Calculated properties

## Lu2Cr7N9 [R-3]
r2SCAN, Reuss's bound at 300 K results
Reuss bulk modulus at 300 K by r2SCAN: 232.7 GPa

## tetragonal N2TiV [I41/amd]
r2SCAN, Reuss's bound at 300 K results
Reuss bulk modulus at 300 K by r2SCAN: 266.8 GPa

## rhombohedral Hf7O16Sr2 [R-3]
r2SCAN, Reuss's bound at 300 K results
Reuss bulk modulus at 300 K by r2SCAN: 190.7 GPa

## Tl2HgCd3Te5 [Cm]
r2SCAN+rVV10, Reuss's bound at 300 K results
Reuss bulk modulus at 300 K by r2SCAN: 33.9 GPa

## HoIr2 [Fd-3m]
r2SCAN, Reuss's bound at 300 K results
Reuss bulk modulus at 300 K by r2SCAN: 212.4 GPa

## scheelite-type calcium selenate
r2SCAN, Reuss's bound at 300 K results
Reuss bulk modulus at 300 K by r2SCAN: 79.7 GPa

## orthorhombic gallium(II) oxide [Pnnm]
r2SCAN+rVV10, Reuss's bound at 300 K results
Reuss bulk modulus at 300 K by r2SCAN: 24.8 GPa

## triclinic Bi8Na19O40Sm13 [P1]
r2SCAN+rVV10, Reuss's bound at 300 K results
Reuss bulk modulus at 300 K by r2SCAN: 67.0 GPa

## monoclinic B2H2O5Sr [P21]
r2SCAN+rVV10, Reuss's bound at 300 K results
Reuss bulk modulus at 300 K by r2SCAN: 80.8 GPa

## tetragonal N4NiTh4 [I4/mmm]
r2SCAN, Reuss's bound at 300 K results
Reuss bulk modulus at 300 K by r2SCAN: 167.4 GPa

## triclinic Al2Ge2O7 [P-1]
r2SCAN, Reuss's bound at 300 K results
Reuss bulk modulus at 300 K by r2SCAN: 223.7 GPa

## cubic dilithium tetrafluoroberyllate [Fd-3m]
r2SCAN+rVV10, Reuss's bound at 300 K results
Reuss bulk modulus at 300 K by r2SCAN: 79.8 GPa

## Be19B2C9 [P63mc]
r2SCAN, Reuss's bound at 300 K results
Reuss bulk modulus at 300 K by r2SCAN: 194.4 GPa

## monoclinic F2O2Te [P21/c]
r2SCAN+rVV10, Reuss's bound at 300 K results
Reuss bulk modulus at 300 K by r2SCAN: 26.8 GPa

## Li6Tc3N6HF2 [P63/mcm]
r2SCAN, Reuss's bound at 300 K results
Reuss bulk modulus at 300 K by r2SCAN: 127.3 GPa

## tetragonal Mg5Ni3O8 [I4/mmm]
r2SCAN, Reuss's bound at 300 K results
Reuss bulk modulus at 300 K by r2SCAN: 175.3 GPa